First-principles data

Within r2SCAN+rVV10, W2Sn2Te3S5 (P1) (remark: doubtful: the cells may differ in a second way, such as a distortion that only some of them made, so their differences needn't come from the stated change) is found to have a volume of 25 Å³/atom. In2Ag2SO3 (Pm) was studied in PBEsol, where its volume equals 16 Å³/atom. Zr2TiN (C2/m) was studied in PBEsol, where its volume equals 16 Å³/atom. FeMn (R-3m) was studied in PBEsol, where its volume equals 11 Å³/atom. HgCd2Te3 (Pmn21) was studied in SevenNet-l3i5 (machine-learned potential), where its volume equals 37 Å³/atom. Within MACE-MPA-0 (machine-learned potential), Fe2W5MoS8 (P1) is found to have a volume of 17 Å³/atom. Within SG4, ZrRhAg2 (I4/mmm) is found to have a volume of 17 Å³/atom. GaZn2Hf5 (I4/mmm) was studied in PET-MAD-S 1.6 (machine-learned potential), where its volume equals 19 Å³/atom. Within PBEsol, Heusler NbNi2Ga (Fm-3m) is found to have a volume of 13 Å³/atom. Within HSE06, Al2SbAs (Cmmm) is found to have a volume of 27 Å³/atom. Au3Pd4Ti4 (I4/mmm) was studied in PET-OMat-S (machine-learned potential), where its volume equals 16 Å³/atom. Within PBEsol, BaPb4Te4S (Immm) is found to have a volume of 33 Å³/atom. Ru2Ga (P21/m) was studied in r²SCAN, where its volume equals 14 Å³/atom. LaCmCl6 (P-6) was studied in MS0, where its volume equals 26 Å³/atom. Within r²SCAN, Ti2ZrNbAs2 (Cmcm) is found to have a volume of 17 Å³/atom. Within PET-OMAD-S (machine-learned potential), BiCu3S4 (Pmn21) is found to have a volume of 20 Å³/atom.